DFT results

| Crystal | Symmetry | Method | Softest optical mode frequency at q = 0 (negative if unstable) [cm^-1] |
|---|---|---|---|
| MoPd4 | I4/m | PBEsol | 150.4 |